Calculated properties

compound	space group	method	lattice parameter along the a axis [Å]	cell length b [Å]	c [Å]
Ti4ZrN5	C2/m, No. 12	r2SCAN	10.13	3.054	7.487